Relaxed structures from a DFT study of these cases, among others:
- the reaction N(surface) + 3 HF(g) → 3 F(surface) + NH3(g) on a rearranged form of amorphous Si3N4 with F and NH, after replacing 0.9 N per nm² by 3 F each
- the reaction N(surface) + 3/2 F2(g) → 3 F(surface) + 1/2 N2(g) on a rearranged form of amorphous Si3N4 with F and NH, after replacing 0.9 N per nm² by 3 F each
- the removal of one surface atom as SiF4(g) on a rearranged form of amorphous Si3N4 with F and NH, after replacing 0.9 N per nm² by 3 F each
- the reaction N(surface) + 3 HF(g) → 3 F(surface) + NH3(g) on a rearranged form of amorphous Si3N4 with F and NH, after replacing 1.7 N per nm² by 3 F each
- the reaction N(surface) + 3/2 F2(g) → 3 F(surface) + 1/2 N2(g) on a rearranged form of amorphous Si3N4 with F and NH, after replacing 1.7 N per nm² by 3 F each
- the removal of one surface atom as SiF4(g) on a rearranged form of amorphous Si3N4 with F and NH, after replacing 1.7 N per nm² by 3 F each
- the reaction N(surface) + 3 HF(g) → 3 F(surface) + NH3(g) on a rearranged form of amorphous Si3N4 with F and NH, after replacing 2.6 N per nm² by 3 F each
- the reaction N(surface) + 3/2 F2(g) → 3 F(surface) + 1/2 N2(g) on a rearranged form of amorphous Si3N4 with F and NH, after replacing 2.6 N per nm² by 3 F each

They can include metastable forms and reference structures, such as a clean host or a free molecule. Learned potentials proposed many of the starting structures, and made any amorphous part.

The surface at one coverage (F8H18N40Si31), relaxed in r2SCAN+rVV10 with the first 39 atoms held:
97
Lattice="10.7284 0 0 0.5929 10.8538 0 0 0 28" pbc="T T F"
H 2.188 4.547 2
H 5.754 2.33 2.18
H 10.494 4.261 2.169
H 3.997 7.335 2.398
H 6.981 8.052 2.418
H 3.483 2.948 2.589
H 6.258 10.457 2.727
H 5.228 4.859 2.786
Si 1.007 4.577 2.898
H 1.956 8.568 3.009
H 10.335 1.802 3.178
N 3.734 6.919 3.282
Si 5.192 1.868 3.478
N 3.711 2.662 3.536
N 8.811 6.255 3.483
H 2.967 10.382 3.474
N 5.474 0.144 3.553
H 8.732 0.884 3.605
H 11.187 8.916 3.608
N 0.959 6.191 3.706
Si 7.428 7.49 3.714
N 8.138 0.096 3.828
Si 4.791 5.75 3.882
Si 2.231 7.385 3.867
N 10.335 8.554 4.019
N 1.193 3.546 4.276
Si 10.277 6.88 4.401
N 3.258 10.443 4.433
Si 10.619 2.415 4.501
N 6.178 6.616 4.522
Si 6.697 0.455 4.707
N 6.376 2.136 4.84
Si 2.889 3.427 4.774
Si 9.291 9.658 4.783
Si 8.696 4.95 4.914
N 7.897 8.588 4.904
N 9.094 3.269 4.985
N 3.942 4.813 5.137
N 2.371 7.853 5.543
N 0.495 1.114 5.539
Si 2.23 0.795 5.589
Si 3.491 9.24 5.628
Si 7.53 2.995 5.779
N 9.829 5.954 5.797
N 7.279 4.71 5.912
N 3.083 2.232 6.008
N 5.018 8.671 6.079
Si 6.706 8.967 6.11
Si 6.451 6.211 6.224
N 7.018 10.663 6.287
N 9.592 10.404 6.381
Si 10.502 0.178 6.83
N 3.223 10.515 6.776
Si 3.981 5.019 6.858
Si 7.735 0.383 7.233
N 8.112 2.104 7.157
N 5.049 6.261 7.25
Si 1.976 7.023 7.213
N 7.103 7.633 7.164
N 2.349 5.268 7.313
F 1.004 9.639 7.286
Si 10.042 5.629 7.447
Si 3.675 2.303 7.688
N 4.649 3.668 7.656
Si 4.782 7.945 7.707
N 10.564 3.978 7.785
N 0.411 6.883 7.967
Si 9.518 2.604 8.125
N 3.064 7.948 8.24
N 10.468 1.149 8.263
Si 1.487 4.103 8.343
Si 3.97 10.541 8.263
N 4.466 1.001 8.426
N 8.606 5.731 8.392
H 5.187 3.895 8.483
N 2.165 2.509 8.556
Si 7.822 7.216 8.665
N 5.218 9.369 8.671
N 7.245 0.017 8.831
H 8.606 5.096 9.184
Si 6.163 10.748 9.175
Si 1.205 1.217 9.256
N 9.004 8.245 9.278
H 8.873 9.246 9.303
N 2.693 10.604 9.4
Si 10.54 7.529 9.466
H 7.756 0.443 9.599
F 8.882 2.899 9.56
F 6.644 6.976 9.714
Si 2.526 8.885 9.665
F 1.519 4.729 9.8
N 0.943 8.571 10.141
F 10.311 6.34 10.503
F 5.538 0.055 10.748
F 0.677 1.672 10.674
F 3.482 8.508 10.867
H 0.762 8.833 11.104

The surface at one coverage (F11H18N39Si31), relaxed in r2SCAN+rVV10 with the first 39 atoms held:
99
Lattice="10.7284 0 0 0.5929 10.8538 0 0 0 28" pbc="T T F"
H 2.188 4.547 2
H 5.754 2.33 2.18
H 10.494 4.261 2.169
H 3.997 7.335 2.398
H 6.981 8.052 2.418
H 3.483 2.948 2.589
H 6.258 10.457 2.727
H 5.228 4.859 2.786
Si 1.007 4.577 2.898
H 1.956 8.568 3.009
H 10.335 1.802 3.178
N 3.734 6.919 3.282
Si 5.192 1.868 3.478
N 3.711 2.662 3.536
N 8.811 6.255 3.483
H 2.967 10.382 3.474
N 5.474 0.144 3.553
H 8.732 0.884 3.605
H 11.187 8.916 3.608
N 0.959 6.191 3.706
Si 7.428 7.49 3.714
N 8.138 0.096 3.828
Si 4.791 5.75 3.882
Si 2.231 7.385 3.867
N 10.335 8.554 4.019
N 1.193 3.546 4.276
Si 10.277 6.88 4.401
N 3.258 10.443 4.433
Si 10.619 2.415 4.501
N 6.178 6.616 4.522
Si 6.697 0.455 4.707
N 6.376 2.136 4.84
Si 2.889 3.427 4.774
Si 9.291 9.658 4.783
Si 8.696 4.95 4.914
N 7.897 8.588 4.904
N 9.094 3.269 4.985
N 3.942 4.813 5.137
N 2.371 7.853 5.543
Si 2.122 0.753 5.597
N 0.42 1.076 5.553
Si 3.514 9.248 5.637
Si 7.525 2.998 5.775
N 9.822 5.96 5.791
N 7.285 4.709 5.909
N 2.995 2.192 5.983
Si 6.498 6.213 6.232
N 5.043 8.727 6.176
Si 6.748 8.984 6.154
N 7.003 10.688 6.299
N 9.539 10.419 6.398
N 3.09 10.485 6.826
Si 10.435 0.148 6.928
Si 4.034 4.952 6.86
Si 2.041 7.001 7.119
N 8.073 2.146 7.174
N 5.087 6.195 7.249
N 7.134 7.612 7.169
Si 7.69 0.417 7.294
N 2.42 5.275 7.348
Si 10.073 5.668 7.445
Si 3.579 2.248 7.61
N 4.65 3.547 7.595
Si 4.8 7.846 7.672
N 0.846 9.561 7.734
N 10.603 4.024 7.755
N 0.477 6.934 7.835
Si 9.489 2.688 8.109
N 3.098 8.03 8.098
Si 2.491 9.667 8.146
F 4.336 0.994 8.195
N 10.474 1.282 8.261
H 5.244 3.681 8.406
Si 1.497 4.162 8.354
N 8.679 5.778 8.403
N 2.2 2.579 8.608
Si 10.663 8.389 8.576
Si 7.99 7.321 8.666
N 7.494 0.087 8.933
F 5.389 8.694 8.886
N 9.11 8.484 9.043
H 8.457 9.963 9.146
H 8.632 5.14 9.188
Si 1.142 1.391 9.291
F 8.898 3.053 9.544
N 2.443 10.663 9.598
F 6.218 2.296 9.844
F 1.428 4.844 9.8
F 6.982 7.053 9.869
Si 6.737 0.848 10.214
H 1.374 7.468 10.347
N 0.891 8.37 10.308
F 0.665 1.955 10.686
F 5.489 0.058 10.758
H 10.826 8.292 10.949
Si 2 9.683 10.899
F 7.704 0.992 11.447
F 3.203 8.909 11.531
F 1.191 10.4 12.027

The surface at one coverage (F11H18N39Si31), relaxed in r2SCAN+rVV10 with the first 39 atoms held:
99
Lattice="10.7284 0 0 0.5929 10.8538 0 0 0 28" pbc="T T F"
H 2.188 4.547 2
H 5.754 2.33 2.18
H 10.494 4.261 2.169
H 3.997 7.335 2.398
H 6.981 8.052 2.418
H 3.483 2.948 2.589
H 6.258 10.457 2.727
H 5.228 4.859 2.786
Si 1.007 4.577 2.898
H 1.956 8.568 3.009
H 10.335 1.802 3.178
N 3.734 6.919 3.282
Si 5.192 1.868 3.478
N 3.711 2.662 3.536
N 8.811 6.255 3.483
H 2.967 10.382 3.474
N 5.474 0.144 3.553
H 8.732 0.884 3.605
H 11.187 8.916 3.608
N 0.959 6.191 3.706
Si 7.428 7.49 3.714
N 8.138 0.096 3.828
Si 4.791 5.75 3.882
Si 2.231 7.385 3.867
N 10.335 8.554 4.019
N 1.193 3.546 4.276
Si 10.277 6.88 4.401
N 3.258 10.443 4.433
Si 10.619 2.415 4.501
N 6.178 6.616 4.522
Si 6.697 0.455 4.707
N 6.376 2.136 4.84
Si 2.889 3.427 4.774
Si 9.291 9.658 4.783
Si 8.696 4.95 4.914
N 7.897 8.588 4.904
N 9.094 3.269 4.985
N 3.942 4.813 5.137
N 2.371 7.853 5.543
Si 2.138 0.759 5.608
N 0.434 1.089 5.558
Si 3.496 9.252 5.648
Si 7.524 3.002 5.771
N 9.815 5.966 5.791
N 7.285 4.707 5.913
N 3.03 2.187 5.989
Si 6.748 8.963 6.146
Si 6.489 6.206 6.225
N 5.046 8.743 6.169
N 7.006 10.68 6.323
N 9.562 10.432 6.374
N 3.089 10.486 6.839
Si 10.46 0.16 6.935
Si 3.995 4.993 6.858
Si 1.996 7.04 7.137
N 7.18 7.591 7.134
Si 7.742 0.432 7.219
N 8.063 2.146 7.173
N 5.078 6.223 7.237
N 2.379 5.317 7.333
Si 10.062 5.698 7.451
Si 3.586 2.257 7.65
N 4.606 3.609 7.612
Si 4.743 7.859 7.653
N 0.838 9.578 7.736
N 10.575 4.052 7.757
H 4.886 0.315 7.868
N 0.425 6.982 7.852
Si 9.476 2.714 8.122
N 3.087 8.057 8.078
Si 2.472 9.699 8.198
N 10.437 1.298 8.266
H 5.245 3.756 8.384
Si 1.474 4.191 8.355
N 8.67 5.797 8.425
N 4.439 1.009 8.457
N 2.161 2.614 8.579
Si 7.94 7.303 8.649
Si 10.763 8.423 8.735
F 7.525 0.116 8.756
F 5.415 8.711 8.825
N 9.092 8.487 9.044
H 8.688 5.193 9.24
Si 1.125 1.427 9.304
F 8.837 3.091 9.527
N 2.409 10.716 9.614
H 8.811 9.181 9.726
F 1.401 4.87 9.794
F 6.968 7.119 9.886
Si 4.966 1.144 10.058
F 6.069 2.265 10.209
N 0.895 8.52 10.24
F 6.137 10.656 10.617
F 0.607 2.062 10.651
H 0.836 7.666 10.788
Si 1.871 9.733 10.925
F 3.793 1.615 10.994
F 3.093 9.059 11.655
F 1.131 10.585 12.019

The surface at one coverage (F14H18N38Si31), relaxed in r2SCAN+rVV10 with the first 39 atoms held:
101
Lattice="10.7284 0 0 0.5929 10.8538 0 0 0 28" pbc="T T F"
H 2.188 4.547 2
H 5.754 2.33 2.18
H 10.494 4.261 2.169
H 3.997 7.335 2.398
H 6.981 8.052 2.418
H 3.483 2.948 2.589
H 6.258 10.457 2.727
H 5.228 4.859 2.786
Si 1.007 4.577 2.898
H 1.956 8.568 3.009
H 10.335 1.802 3.178
N 3.734 6.919 3.282
Si 5.192 1.868 3.478
N 3.711 2.662 3.536
N 8.811 6.255 3.483
H 2.967 10.382 3.474
N 5.474 0.144 3.553
H 8.732 0.884 3.605
H 11.187 8.916 3.608
N 0.959 6.191 3.706
Si 7.428 7.49 3.714
N 8.138 0.096 3.828
Si 4.791 5.75 3.882
Si 2.231 7.385 3.867
N 10.335 8.554 4.019
N 1.193 3.546 4.276
Si 10.277 6.88 4.401
N 3.258 10.443 4.433
Si 10.619 2.415 4.501
N 6.178 6.616 4.522
Si 6.697 0.455 4.707
N 6.376 2.136 4.84
Si 2.889 3.427 4.774
Si 9.291 9.658 4.783
Si 8.696 4.95 4.914
N 7.897 8.588 4.904
N 9.094 3.269 4.985
N 3.942 4.813 5.137
N 2.371 7.853 5.543
Si 2.152 0.759 5.607
N 0.454 1.103 5.551
Si 3.509 9.258 5.651
Si 7.523 2.994 5.784
N 9.784 5.989 5.804
N 7.293 4.708 5.937
N 3.02 2.202 5.987
Si 6.459 6.195 6.201
N 5.053 8.746 6.183
Si 6.757 8.963 6.172
N 7.033 10.671 6.311
N 9.579 10.485 6.356
N 3.109 10.49 6.835
Si 10.471 0.194 6.919
Si 4.006 4.954 6.851
Si 2.062 7.024 7.114
N 8.063 2.157 7.196
N 5.029 6.22 7.168
N 7.115 7.546 7.186
Si 7.729 0.421 7.281
N 2.405 5.298 7.335
Si 10.064 5.75 7.463
Si 3.576 2.288 7.625
N 4.656 3.577 7.604
Si 4.757 7.843 7.65
N 10.562 4.091 7.759
N 0.502 6.973 7.79
N 0.889 9.645 7.764
Si 9.488 2.73 8.108
N 3.099 8.064 8.09
F 9.239 8.612 8.136
F 4.333 1.038 8.221
N 10.481 1.335 8.249
Si 2.523 9.716 8.22
H 5.201 3.755 8.441
Si 1.47 4.221 8.353
Si 10.769 8.418 8.548
N 2.184 2.654 8.591
N 8.809 5.934 8.608
Si 7.54 7.026 8.783
N 7.519 0.075 8.936
F 5.429 8.581 8.9
H 8.146 9.939 9.168
Si 1.151 1.452 9.276
H 8.822 5.208 9.316
F 8.883 3.088 9.542
F 6.411 6.133 9.469
N 2.568 10.8 9.576
F 6.245 2.312 9.824
F 1.377 4.893 9.795
F 7.728 8.13 9.91
Si 6.81 0.901 10.23
N 11.055 8.36 10.197
F 0.663 1.983 10.684
H 0.435 7.473 10.666
F 5.629 0.042 10.808
H 10.877 9.113 10.844
F 3.86 9.14 11.225
Si 3.005 10.448 11.183
F 7.818 1.108 11.414
F 3.184 0.796 11.825
F 1.743 10.21 12.096

The surface at one coverage (F17H18N37Si31), relaxed in r2SCAN+rVV10 with the first 39 atoms held:
103
Lattice="10.7284 0 0 0.5929 10.8538 0 0 0 28" pbc="T T F"
H 2.188 4.547 2
H 5.754 2.33 2.18
H 10.494 4.261 2.169
H 3.997 7.335 2.398
H 6.981 8.052 2.418
H 3.483 2.948 2.589
H 6.258 10.457 2.727
H 5.228 4.859 2.786
Si 1.007 4.577 2.898
H 1.956 8.568 3.009
H 10.335 1.802 3.178
N 3.734 6.919 3.282
Si 5.192 1.868 3.478
N 3.711 2.662 3.536
N 8.811 6.255 3.483
H 2.967 10.382 3.474
N 5.474 0.144 3.553
H 8.732 0.884 3.605
H 11.187 8.916 3.608
N 0.959 6.191 3.706
Si 7.428 7.49 3.714
N 8.138 0.096 3.828
Si 4.791 5.75 3.882
Si 2.231 7.385 3.867
N 10.335 8.554 4.019
N 1.193 3.546 4.276
Si 10.277 6.88 4.401
N 3.258 10.443 4.433
Si 10.619 2.415 4.501
N 6.178 6.616 4.522
Si 6.697 0.455 4.707
N 6.376 2.136 4.84
Si 2.889 3.427 4.774
Si 9.291 9.658 4.783
Si 8.696 4.95 4.914
N 7.897 8.588 4.904
N 9.094 3.269 4.985
N 3.942 4.813 5.137
N 2.371 7.853 5.543
Si 2.067 0.79 5.534
N 0.408 1.098 5.482
Si 3.404 9.259 5.683
Si 7.526 2.99 5.778
N 9.815 5.96 5.805
N 7.273 4.707 5.88
N 2.995 2.178 5.962
Si 6.717 9.062 6.111
Si 6.482 6.197 6.203
N 4.987 8.907 6.262
N 7.189 10.702 6.316
N 9.757 10.305 6.401
N 2.576 10.431 6.801
Si 4.085 4.908 6.857
Si 0.621 10.772 6.912
N 6.963 7.673 7.127
N 8.114 2.19 7.221
N 5.09 6.184 7.209
Si 2.117 6.945 7.179
Si 7.944 0.405 7.279
N 2.506 5.214 7.432
Si 10.192 5.524 7.404
Si 3.718 2.199 7.511
N 4.808 3.489 7.483
N 10.826 3.872 7.578
Si 4.928 7.844 7.695
F 4.428 0.827 7.83
H 7.673 7.629 7.845
N 0.508 6.842 7.861
F 10.603 1.137 7.986
Si 9.262 3.243 8.132
N 3.172 8.014 8.086
H 5.337 3.63 8.341
N 8.791 4.975 8.33
N 0.837 9.552 8.271
Si 1.608 3.994 8.371
Si 2.54 9.612 8.395
N 2.467 2.497 8.658
Si 10.833 8.17 8.84
F 9.234 8.187 8.861
N 8.34 10.833 8.917
F 5.441 8.549 9.033
H 8.614 9.884 9.142
F 6.092 1.946 9.637
F 9.292 2.647 9.595
N 3.185 10.594 9.619
F 7.118 6.668 9.718
F 1.354 4.591 9.832
Si 8.085 5.416 9.811
Si 2.312 1.399 9.989
H 4.03 10.245 10.068
Si 6.85 0.674 10.171
F 7.107 4.241 10.208
F 0.541 7.918 10.338
F 0.897 1.631 10.629
F 6.342 10.537 10.704
N 9.18 5.859 11.023
F 3.396 1.746 11.08
H 10.055 5.353 11.088
F 7.711 1.08 11.41
F 8.769 8.501 11.559
Si 8.935 7.065 12.19
F 7.615 6.815 12.998
F 10.155 7.087 13.17

The surface at one coverage (F17H18N37Si31), relaxed in r2SCAN+rVV10 with the first 39 atoms held:
103
Lattice="10.7284 0 0 0.5929 10.8538 0 0 0 28" pbc="T T F"
H 2.188 4.547 2
H 5.754 2.33 2.18
H 10.494 4.261 2.169
H 3.997 7.335 2.398
H 6.981 8.052 2.418
H 3.483 2.948 2.589
H 6.258 10.457 2.727
H 5.228 4.859 2.786
Si 1.007 4.577 2.898
H 1.956 8.568 3.009
H 10.335 1.802 3.178
N 3.734 6.919 3.282
Si 5.192 1.868 3.478
N 3.711 2.662 3.536
N 8.811 6.255 3.483
H 2.967 10.382 3.474
N 5.474 0.144 3.553
H 8.732 0.884 3.605
H 11.187 8.916 3.608
N 0.959 6.191 3.706
Si 7.428 7.49 3.714
N 8.138 0.096 3.828
Si 4.791 5.75 3.882
Si 2.231 7.385 3.867
N 10.335 8.554 4.019
N 1.193 3.546 4.276
Si 10.277 6.88 4.401
N 3.258 10.443 4.433
Si 10.619 2.415 4.501
N 6.178 6.616 4.522
Si 6.697 0.455 4.707
N 6.376 2.136 4.84
Si 2.889 3.427 4.774
Si 9.291 9.658 4.783
Si 8.696 4.95 4.914
N 7.897 8.588 4.904
N 9.094 3.269 4.985
N 3.942 4.813 5.137
N 2.371 7.853 5.543
Si 2.124 0.742 5.614
N 0.421 1.067 5.554
Si 7.549 2.938 5.742
Si 3.546 9.245 5.676
N 7.258 4.602 5.843
N 9.808 5.953 5.814
N 2.993 2.196 5.985
Si 6.416 6.008 6.095
Si 6.783 9.144 6.213
N 5.121 8.719 6.311
N 6.999 10.821 6.279
N 9.548 10.4 6.418
F 7.516 6.946 6.715
N 3.102 10.466 6.839
Si 4.013 4.97 6.862
Si 10.446 0.147 6.96
Si 2.026 7.049 7.115
N 8.105 2.151 7.164
N 5.132 6.186 7.206
Si 7.713 0.446 7.301
N 2.413 5.335 7.335
Si 10.026 5.759 7.51
Si 3.56 2.291 7.617
N 4.64 3.58 7.595
Si 4.755 7.772 7.743
F 7.329 8.876 7.695
N 10.56 4.115 7.823
N 0.457 7.006 7.802
N 0.882 9.626 7.849
Si 9.5 2.723 8.108
N 3.105 8.059 8.099
F 4.32 1.039 8.202
N 10.502 1.334 8.245
Si 2.526 9.722 8.254
H 5.214 3.723 8.419
Si 1.483 4.249 8.371
H 8.208 6.797 8.456
N 2.185 2.679 8.592
N 8.759 5.97 8.659
Si 10.883 8.384 8.767
N 7.522 0.198 8.968
F 9.347 8.658 8.999
F 5.534 8.086 9.072
H 8.176 10.069 9.212
Si 1.16 1.469 9.28
F 8.843 3.02 9.525
N 2.609 10.838 9.58
F 6.147 2.387 9.804
F 1.482 4.953 9.797
Si 6.793 1.023 10.246
Si 8.512 5.686 10.316
N 0.904 8.196 10.269
H 1.293 7.298 10.518
F 7.195 4.872 10.584
F 0.667 2.007 10.682
F 5.653 0.109 10.829
F 9.729 5.012 11.032
F 8.271 7.076 11.018
H 0.616 8.714 11.085
F 3.974 9.235 11.217
Si 3.08 10.518 11.186
F 7.77 1.296 11.439
F 3.235 0.902 11.785
F 1.851 10.265 12.138

The surface at one coverage (F17H18N37Si31), relaxed in r2SCAN+rVV10 with the first 39 atoms held:
103
Lattice="10.7284 0 0 0.5929 10.8538 0 0 0 28" pbc="T T F"
H 2.188 4.547 2
H 5.754 2.33 2.18
H 10.494 4.261 2.169
H 3.997 7.335 2.398
H 6.981 8.052 2.418
H 3.483 2.948 2.589
H 6.258 10.457 2.727
H 5.228 4.859 2.786
Si 1.007 4.577 2.898
H 1.956 8.568 3.009
H 10.335 1.802 3.178
N 3.734 6.919 3.282
Si 5.192 1.868 3.478
N 3.711 2.662 3.536
N 8.811 6.255 3.483
H 2.967 10.382 3.474
N 5.474 0.144 3.553
H 8.732 0.884 3.605
H 11.187 8.916 3.608
N 0.959 6.191 3.706
Si 7.428 7.49 3.714
N 8.138 0.096 3.828
Si 4.791 5.75 3.882
Si 2.231 7.385 3.867
N 10.335 8.554 4.019
N 1.193 3.546 4.276
Si 10.277 6.88 4.401
N 3.258 10.443 4.433
Si 10.619 2.415 4.501
N 6.178 6.616 4.522
Si 6.697 0.455 4.707
N 6.376 2.136 4.84
Si 2.889 3.427 4.774
Si 9.291 9.658 4.783
Si 8.696 4.95 4.914
N 7.897 8.588 4.904
N 9.094 3.269 4.985
N 3.942 4.813 5.137
N 2.371 7.853 5.543
N 0.39 1.167 5.45
Si 2.046 0.773 5.519
Si 7.551 2.962 5.789
N 9.791 5.985 5.81
Si 3.3 9.316 5.804
N 2.973 2.157 5.961
N 7.335 4.703 5.994
Si 6.69 9.019 6.108
Si 6.497 6.205 6.222
N 7.18 10.66 6.292
N 4.899 8.961 6.388
N 9.835 10.239 6.44
Si 0.037 0.144 6.799
N 2.328 10.427 6.794
Si 4.022 4.907 6.852
Si 2.009 6.915 7.041
N 8.151 2.019 7.118
N 6.927 7.67 7.135
N 5.055 6.154 7.196
Si 7.928 0.269 7.266
N 2.378 5.21 7.261
Si 10.035 5.735 7.467
Si 3.51 2.232 7.593
N 4.625 3.495 7.592
Si 5.257 7.781 7.652
N 10.486 4.039 7.768
N 0.533 6.928 7.836
F 4.139 0.857 8.047
F 2.973 7.761 8.039
Si 9.518 2.577 8.078
N 10.544 1.174 8.196
Si 1.427 4.16 8.313
H 5.224 3.641 8.399
N 2.144 2.609 8.569
N 9.104 6.386 8.775
N 8.234 10.733 8.898
F 5.085 8.265 9.13
F 10.345 9.015 9.148
H 3.028 10.318 9.066
Si 10.414 7.42 9.246
H 8.806 9.97 9.243
Si 1.145 1.389 9.293
F 6.978 4.841 9.389
F 8.89 2.839 9.518
F 6.16 2.006 9.608
F 1.388 4.859 9.739
N 2.541 10.837 9.788
Si 8.034 5.859 9.988
Si 6.702 0.609 10.095
F 7.235 7.136 10.461
F 6.037 10.616 10.506
F 0.545 2.014 10.62
N 10.75 7.191 10.889
N 8.877 5.198 11.301
F 3.426 8.863 11.336
F 7.536 0.824 11.406
H 11.123 8.014 11.357
Si 2.634 10.214 11.354
H 8.719 4.227 11.536
F 1.19 9.875 11.908
Si 10.227 5.975 11.98
F 2.687 0.348 12.38
F 0.579 4.9 12.371
F 9.916 6.731 13.33

The surface at one coverage (F17H18N37Si31), relaxed in r2SCAN+rVV10 with the first 39 atoms held:
103
Lattice="10.7284 0 0 0.5929 10.8538 0 0 0 28" pbc="T T F"
H 2.188 4.547 2
H 5.754 2.33 2.18
H 10.494 4.261 2.169
H 3.997 7.335 2.398
H 6.981 8.052 2.418
H 3.483 2.948 2.589
H 6.258 10.457 2.727
H 5.228 4.859 2.786
Si 1.007 4.577 2.898
H 1.956 8.568 3.009
H 10.335 1.802 3.178
N 3.734 6.919 3.282
Si 5.192 1.868 3.478
N 3.711 2.662 3.536
N 8.811 6.255 3.483
H 2.967 10.382 3.474
N 5.474 0.144 3.553
H 8.732 0.884 3.605
H 11.187 8.916 3.608
N 0.959 6.191 3.706
Si 7.428 7.49 3.714
N 8.138 0.096 3.828
Si 4.791 5.75 3.882
Si 2.231 7.385 3.867
N 10.335 8.554 4.019
N 1.193 3.546 4.276
Si 10.277 6.88 4.401
N 3.258 10.443 4.433
Si 10.619 2.415 4.501
N 6.178 6.616 4.522
Si 6.697 0.455 4.707
N 6.376 2.136 4.84
Si 2.889 3.427 4.774
Si 9.291 9.658 4.783
Si 8.696 4.95 4.914
N 7.897 8.588 4.904
N 9.094 3.269 4.985
N 3.942 4.813 5.137
N 2.371 7.853 5.543
Si 2.168 0.758 5.637
N 0.454 1.112 5.599
Si 7.505 2.958 5.746
Si 3.561 9.247 5.679
N 7.268 4.625 5.837
N 9.893 5.908 5.821
N 3.054 2.203 5.994
Si 6.439 6.038 6.108
Si 6.764 9.111 6.171
N 6.912 10.777 6.234
N 5.121 8.7 6.299
N 9.493 10.437 6.423
F 7.568 6.932 6.721
Si 4.048 5.029 6.842
N 3.2 10.5 6.846
Si 10.366 0.269 6.922
Si 2.066 7.111 7.147
N 7.645 2.103 7.185
N 5.15 6.239 7.193
Si 7.566 0.404 7.3
N 2.47 5.398 7.4
N 4.776 3.653 7.501
Si 10.184 5.888 7.509
Si 3.738 2.336 7.593
F 7.348 8.865 7.65
N 0.481 7.219 7.806
Si 4.783 7.822 7.784
H 8.149 2.546 7.942
N 0.901 9.877 7.893
F 10.108 1.427 8.001
N 3.113 8.128 8.098
H 5.314 3.828 8.345
Si 2.58 9.821 8.259
N 10.783 4.483 8.351
F 8.875 6.07 8.406
N 2.353 2.699 8.626
Si 1.755 4.312 8.591
N 4.349 1.202 8.75
Si 10.899 8.606 8.763
N 7.178 0.227 8.952
F 9.348 8.706 9.038
N 5.528 8.109 9.298
H 6.525 8.281 9.278
H 8.016 10.224 9.426
F 8.476 3.597 9.51
Si 5.818 1.01 9.619
Si 2.884 1.419 9.688
N 2.745 10.718 9.728
Si 9.938 4.098 9.786
F 2.049 4.952 10.024
F 6.202 2.469 10.107
N 0.988 8.665 10.264
F 4.923 5.701 10.373
F 10.726 2.948 10.508
Si 5.068 7.242 10.681
F 9.845 5.288 10.808
H 1.156 7.809 10.779
F 5.441 0.179 10.913
Si 1.646 10.104 10.91
F 10.647 0.315 11.162
F 3.021 1.901 11.179
F 3.673 7.696 11.237
F 6.16 7.428 11.786
F 2.331 9.842 12.294

The surface at one coverage (F23H18N35Si31), relaxed in r2SCAN+rVV10 with the first 39 atoms held:
107
Lattice="10.7284 0 0 0.5929 10.8538 0 0 0 28" pbc="T T F"
H 2.188 4.547 2
H 5.754 2.33 2.18
H 10.494 4.261 2.169
H 3.997 7.335 2.398
H 6.981 8.052 2.418
H 3.483 2.948 2.589
H 6.258 10.457 2.727
H 5.228 4.859 2.786
Si 1.007 4.577 2.898
H 1.956 8.568 3.009
H 10.335 1.802 3.178
N 3.734 6.919 3.282
Si 5.192 1.868 3.478
N 3.711 2.662 3.536
N 8.811 6.255 3.483
H 2.967 10.382 3.474
N 5.474 0.144 3.553
H 8.732 0.884 3.605
H 11.187 8.916 3.608
N 0.959 6.191 3.706
Si 7.428 7.49 3.714
N 8.138 0.096 3.828
Si 4.791 5.75 3.882
Si 2.231 7.385 3.867
N 10.335 8.554 4.019
N 1.193 3.546 4.276
Si 10.277 6.88 4.401
N 3.258 10.443 4.433
Si 10.619 2.415 4.501
N 6.178 6.616 4.522
Si 6.697 0.455 4.707
N 6.376 2.136 4.84
Si 2.889 3.427 4.774
Si 9.291 9.658 4.783
Si 8.696 4.95 4.914
N 7.897 8.588 4.904
N 9.094 3.269 4.985
N 3.942 4.813 5.137
N 2.371 7.853 5.543
Si 2.119 0.765 5.615
N 0.43 1.125 5.573
Si 3.478 9.26 5.65
Si 7.477 3.052 5.697
N 9.808 5.958 5.826
N 7.277 4.72 5.91
N 2.931 2.252 6.05
Si 6.429 6.189 6.19
N 5.031 8.808 6.219
Si 6.739 8.904 6.16
N 7.121 10.599 6.311
N 9.715 10.313 6.477
Si 3.962 5.031 6.82
N 2.962 10.449 6.798
Si 10.464 0.376 7.036
F 7.634 2.265 7.051
N 4.971 6.284 7.091
Si 2.049 7.153 7.103
N 7.124 7.473 7.119
N 2.378 5.438 7.303
N 4.688 3.672 7.538
Si 10.129 6.038 7.514
Si 8.338 10.643 7.521
N 0.489 7.332 7.639
Si 4.697 7.859 7.639
Si 3.557 2.428 7.656
F 10.01 1.727 7.756
H 10.806 8.245 7.777
F 4.284 1.126 8.129
N 3.065 8.131 8.081
N 10.727 4.588 8.308
Si 2.642 9.809 8.317
H 5.191 3.905 8.391
F 7.958 9.318 8.351
N 1.022 10.363 8.455
Si 1.675 4.545 8.591
N 8.977 6.407 8.703
Si 7.435 7.037 8.795
H 8.201 1.645 8.915
N 2.384 2.969 8.852
N 7.871 0.692 8.953
F 5.453 8.325 8.954
F 6.469 5.807 9.133
F 8.295 3.635 9.213
F 3.627 10.31 9.424
H 9.493 6.678 9.536
Si 9.747 4.084 9.619
F 9.937 8.936 9.795
F 1.954 5.407 9.905
Si 11.127 9.95 10.019
F 6.172 10.713 10.117
F 10.456 2.795 10.193
F 7.449 7.811 10.167
Si 7.01 0.416 10.409
Si 2.578 2.437 10.482
H 1.552 8.064 10.648
F 4.106 2.18 10.724
F 1.801 1.116 10.811
F 10.046 0.314 10.863
F 9.693 5.019 10.885
N 1.571 9.057 10.867
F 6.926 1.817 11.112
F 8.248 10.271 11.424
F 2.097 3.484 11.534
F 3.893 9.849 12.107
Si 2.42 9.363 12.315
F 2.489 8.008 13.101
F 1.678 10.441 13.17
